{"compound": "thermal ALD of MoSi2 from Mo(CO)6 followed by SiCl4 and then H2 on the Si-terminated h-MoSi2(10-11) surface", "system": "doses: 10 Pa for 2 s then 100 Pa for 10 s then 100 Pa for 10 s, with 5 s purges", "method": "a mean-field microkinetic model on r²SCAN+rVV10//rev-vdW-DF2 (worse than guessing on published processes)", "remark": "this model missed its lab check; the model has no sink for the precursor's carbon, so any that stays limits growth; no growth of MoSi2; that may be false, as this functional puts deposition too far uphill", "net Mo growth per cycle (100 °C) [atoms/nm²]": 0.00, "net Si growth per cycle (100 °C) [atoms/nm²]": 0.00, "net Mo growth per cycle (200 °C) [atoms/nm²]": 0.00, "net Si growth per cycle (200 °C) [atoms/nm²]": 0.00, "net Mo growth per cycle (300 °C) [atoms/nm²]": 0.00, "net Si growth per cycle (300 °C) [atoms/nm²]": 0.00}
{"compound": "thermal ALD of Mo on Mo(111) from MoH2Cp2, then O3, then H2", "system": "doses: 10 Pa for 2 s then 100 Pa for 10 s then 100 Pa for 10 s, with 5 s purges", "method": "a mean-field microkinetic model on optB88-vdW//rev-vdW-DF2 (worse than guessing on published processes)", "remark": "this model missed its lab check; the precursor already loosens a ligand as it lands; the model has no sink for the precursor's carbon, so any that stays limits growth; saturation is unsure, as dense layers rebuild the surface; self-limited growth, with solid MoO2 favoured", "net Mo growth per cycle (300 °C) [atoms/nm²]": 2.4}
{"compound": "thermal ALD of Mo2N on Mo/N-terminated β-Mo2N(001) from Mo((CH3)3CN)2(N(CH3)2)2, then H2, then NH3", "system": "doses: 10 Pa for 2 s then 100 Pa for 10 s then 100 Pa for 10 s, with 5 s purges", "method": "a mean-field microkinetic model on rev-vdW-DF2 (worse than guessing on published processes)", "remark": "this model missed its lab check; the model lacks some of a nitride's states, so a lack of growth may be false; the model has no sink for the precursor's carbon, so any that stays limits growth; saturation is unsure, as dense layers rebuild the surface; no growth of Mo2N, with solid C favoured; that may be false, as this functional puts deposition too far uphill", "net Mo growth per cycle (200 °C) [atoms/nm²]": 0.00, "net N growth per cycle (200 °C) [atoms/nm²]": 0.00, "net Mo growth per cycle (300 °C) [atoms/nm²]": 0.00, "net N growth per cycle (300 °C) [atoms/nm²]": 0.00}
{"compound": "thermal ALD of Mo5Si3 on Si-terminated Mo5Si3(110) using MoH2Cp2 and SiH3N(CH3)2 dosed in that order", "system": "doses: 10 Pa for 2 s then 100 Pa for 10 s, with 5 s purges", "method": "a mean-field microkinetic model on RPBE//rev-vdW-DF2 (worse than guessing on published processes)", "remark": "this model missed its lab check; the model has no sink for the precursor's carbon, so any that stays limits growth; no growth of Mo5Si3, with solid SiC favoured; that may be false, as this functional puts deposition too far uphill", "net Mo growth per cycle (200 °C) [atoms/nm²]": 0.00, "net Si growth per cycle (200 °C) [atoms/nm²]": 0.00}